antiperovskite Sr3SnO (Pm-3m), no spin
functional: DFT (r2SCAN)
modulus of rigidity: 40 GPa
Young's modulus: 95 GPa

KAg3S2 (C2/m)
functional: r2SCAN+rVV10
ΔH_f: -0.48 eV per atom

Gd2MgO6Si (P21/c, No. 14)
functional: DFT (r2SCAN)
largest atom-resolved magnetic moment: 6.86 μ_B
μ_0M_s: 0.00 T
energy of the lowest non-ferromagnetic order relative to the ferromagnetic state: -2 meV per magnetic atom

BMnO3 (Pnma, No. 62)
functional: DFT (PBEsol)
V/N: 8.9 Å3/atom

Rh2O3(II)-type gallium sesquioxide
functional: DFT (r2SCAN)
net magnetic moment μ: 0.00 μ_B/atom

AgIn5Po8 (P-4, No. 81)
functional: r2SCAN+rVV10
density: 7.46 g/cm³
energy relative to the most stable decomposition products: -2 meV/atom
cohesive energy per atom: 2.81 eV per atom
electronic density of states at the Fermi level N(E_F): 0.00 per eV per atom

LuF3 (R-3c)
functional: hybrid DFT (HSE06)
theoretical energy band gap: 9.22 eV

Mn2Ni5Pd (I4/mmm), transition: Curie
functional: PBE linear response
Curie-Weiss temperature from linear response: 880 K

H4I3NSn (R3m, No. 160)
functional: hybrid DFT (HSE06)
theoretical energy band gap: 0.98 eV

B5P (P4mm, No. 99)
functional: DFT (r2SCAN)
V/N: 13.3 Å3/atom

Zr2BeB3 (P6/mmm)
functional: DFT (r2SCAN)
net magnetic moment μ: 0.00 μ_B/atom

Lu3O7Ta (C2221, No. 20)
functional: r2SCANh
theoretical E_g^dir: 4.94 eV
theoretical E_g (with SOC): 4.71 eV
density: 9.71 g/cm³
energy relative to the most stable decomposition products: 11 meV/atom

BiLi3Se3 (P63, No. 173)
functional: DFT (PBE)
V/N: 28.2 Å3/atom

Cu3I6In (P-31m, No. 162)
functional: hybrid DFT (HSE06)
theoretical energy band gap: 1.35 eV

GeKNi2P (Pnma, No. 62)
functional: r2SCAN+rVV10
density: 4.41 g/cm³
energy relative to the most stable decomposition products: 53 meV/atom
cohesive energy per atom: 4.06 eV per atom
electronic density of states at the Fermi level N(E_F): 0.38 per eV per atom

Ga3RbS5 (P21, No. 4)
functional: DFT (r2SCAN)
V/N: 24.2 Å3/atom

CsCo2ClF5 (Ima2)
functional: DFT (r2SCAN)
net magnetic moment μ: 0.02 μ_B/atom

BaOS2Si (I-42m, No. 121)
functional: DFT (PBE)
ΔH_f: -1.87 eV per atom

Ca2IrSi2 (C2/m, No. 12)
functional: DFT (r2SCAN)
density: 5.33 g/cm³
energy relative to the most stable decomposition products: 25 meV/atom
cohesive energy per atom: 4.90 eV per atom
electronic density of states at the Fermi level N(E_F): 0.35 per eV per atom

As4Mo5Ni4 (I4/m, No. 87), spin polarization neglected
functional: DFT (PBE)
bulk modulus: 202 GPa

WZr3 (Pm-3n, No. 223)
functional: DFT (PBE)
density: 9.17 g/cm³
energy relative to the most stable decomposition products: 271 meV/atom
cohesive energy per atom: 6.53 eV per atom
electronic density of states at the Fermi level N(E_F): 1.49 per eV per atom

Fe3Li5O8 (F222, No. 22)
functional: r2SCAN+U
remark: the magnetic order is undecided
net magnetic moment μ: 0.31 μ_B/atom

antiperovskite NNi3Zn
functional: DFT (r2SCAN)
ΔH_f: -0.17 eV per atom

EuTaW4B4 (P4/m)
functional: DFT (r2SCAN)
ΔH_f: 0.03 eV per atom

Mn2Se3V (R3m, No. 160)
functional: DFT (r2SCAN)
largest atom-resolved magnetic moment: 4.38 μ_B
μ_0M_s: 0.30 T
energy of the lowest non-ferromagnetic order relative to the ferromagnetic state: -116 meV per magnetic atom

lithium vanadium oxyfluoride (Li2VO2F) (C2/m, No. 12), transition: Néel
functional: r2SCAN+U fit to orders
θ_CW (fit to energies of magnetic configurations): -205 K
width of the magnon spectrum from mapping the energies of magnetic orders onto a spin model: 135 meV
magnon speed from a fit to the energies of magnetic configurations: 27.1 km s⁻¹

rhombohedral LaNiO3, double counting: following, kelvin: 600
functional: PBEsol+DMFT at 600 K
magnetic-ion contribution to the states at the poorer edge of the DMFT gap (0 if there is no gap or a wide band sets it): 13 %

GePt2Rh (Fmmm, No. 69)
functional: DFT (r2SCAN)
modulus of rigidity: 49 GPa
Young's modulus: 138 GPa

manganic fluoride (MnF3) (C2221, No. 20)
functional: r2SCAN+U
largest atom-resolved magnetic moment: 3.31 μ_B
μ_0M_s: 0.99 T
energy of the lowest non-ferromagnetic order relative to the ferromagnetic state: 6 meV per magnetic atom
observed: MnF3 (monoclinic, C2/c): ordered moment 4 μB (for Mn, neutron diffraction)

Al2Ba3P4 (C2/c, No. 15)
functional: r2SCAN+rVV10
theoretical energy band gap: 1.38 eV

GaMn4Ni4Pt (R-3m, No. 166)
functional: DFT (r2SCAN)
V/N: 12.9 Å3/atom

BeNNa (Cmce, No. 64)
functional: the RPA on formation and cohesion (on PBEsol's orbitals)
formation energy in the random phase approximation: -0.70 eV per atom
atomisation energy per atom within the random phase approximation (RPA): 3.71 eV per atom